## amorphous InGaZnO4, Ga atom (bonded to 4 O; 3.60 Å from the defect) at an O vacancy (charge +2; the missing O was bonded to 2 In and 1 Ga; nearest metals In at 2.3 Å, In at 2.5 Å, Ga at 3.0 Å, In at 3.2 Å and Ga at 3.4 Å)
r2SCAN meta-GGA results
remark: not checked against measurements; a learned potential made the glass; without the cell's charged background, about 0.2 eV higher per unit of positive charge; with the core hole its sign may differ
initial-state Ga 1s core-level shift (CLS) from the mean Ga binding energy in the defect-free film: 0.07 eV
change in the atom's initial-state Ga 1s binding energy on introducing the defect: 0.20 eV